With r2SCAN on r2SCAN+rVV10 geometries, we obtain for the adsorbed product of the step SiHMe3 → SiMe3* + H* on bare Co(0001) (coverage 1.19 per nm²) (remark: the product may have lower forms) a work function with the adsorbate of 4.35 eV.